When EuYAuTe3 (space group Cmcm) is calculated with r2SCAN+rVV10, the formation enthalpy is -1.36 eV/atom.
When Zn7Au2Pt (space group P3m1) is calculated with r2SCAN meta-GGA, the formation enthalpy is -0.24 eV/atom.
We ran r2SCAN+U on FeGa2TeO8 (space group Cmmm) and found that its formation enthalpy is -1.60 eV/atom.
When AlTa4GeC2 (space group P-6m2) is calculated with r2SCAN meta-GGA, the formation enthalpy is -0.54 eV/atom.
When ZnCdS2 (space group P3m1) is calculated with r2SCAN meta-GGA, the formation enthalpy is -0.86 eV/atom.
We ran r2SCAN meta-GGA on V2PuNa3S6 (space group C2/m) and found that its formation enthalpy is -1.53 eV/atom.
When SmNaP2S6 (space group P2_1/c) is calculated with r2SCAN meta-GGA, the formation enthalpy is -1.10 eV/atom.
We ran r2SCAN meta-GGA on Ca3PdAg3 (space group C2/m) and found that its formation enthalpy is -0.38 eV/atom.